Calculated properties

formula; space group; theory; free f ion's effective moment at 300 K [μB]
Zr6Bi7PrO24; P1, triclinic; the free ion's multiplets; 3.6